{"formula": "C14H8N6Ni2", "sg": "C2/c, no. 15", "xc": "r2SCAN+rVV10", "dE_g/dP [meV/GPa]": -104, "calculated dE_g/d ln V [eV]": 2.37, "calculated slope of the minimum direct gap vs. ln(V/V_0) [eV]": 2.11, "log-log slope of magnetic moment versus volume": -0.02, "inverse volume compressibility [GPa]": 22.9}
{"formula": "YSnGe2", "sg": "P4/mmm, no. 123", "xc": "r2SCAN", "density of states at the Fermi energy [per eV per atom]": 0.48}
{"formula": "lithium yttrium bromide", "sg": "C2, no. 5", "xc": "r2SCAN+rVV10", "E_above_hull [meV per atom]": 3, "cohesive energy E_c [eV/atom]": 3.70, "calculated density [g/cc]": 3.82}
{"formula": "Ca2LaSn", "sg": "P4/mmm, no. 123", "case": "119Sn Mössbauer spectrum", "xc": "r2SCAN", "Sn Mössbauer shift δ (w.r.t. CaSnO3 or SnO2) [mm/s]": 1.76, "quadrupolar splitting for Sn [mm/s]": -0.70, "zz component of the Sn electric-field-gradient tensor in its principal axis system [×10²¹ V/m²]": 8.42, "asymmetry parameter η of the Sn EFG tensor": 0.00}
{"formula": "CuCrVS4", "sg": "Imma, no. 74", "xc": "r2SCAN", "zz component of the Cu electric-field-gradient tensor in its principal axis system [×10²¹ V/m²]": 0.58, "asymmetry parameter η of the Cu EFG tensor": 0.65, "magnitude of C_Q(Cu) [MHz]": 3.10, "position of the highest-frequency peak in the copper NQR spectrum [MHz]": 1.66, "zz component of the Cr electric-field-gradient tensor in its principal axis system [×10²¹ V/m²]": 0.91, "asymmetry parameter η of the Cr EFG tensor": 0.97}
{"formula": "SrScIr4", "sg": "F-43m", "xc": "r2SCAN", "real part ε_1 of the complex permittivity for 633 nm light": -12, "ε_2 at 633 nm": 42}
{"formula": "RbSnMoF6", "sg": "Imma, no. 74", "xc": "r2SCAN+U", "hole eff. mass (b direction) [mₑ]": 1.2, "hole eff. mass (a direction) [mₑ]": 2.5, "m*_h,∥c [mₑ]": 9.3}
{"formula": "Pt9CuGa2", "sg": "P4/mmm, no. 123", "xc": "r2SCAN", "L* (CIELAB colour)": 84, "CIE 1976 a* coordinate": -3, "CIELAB yellow-blue coordinate b*": 2, "CIELAB chroma": 4}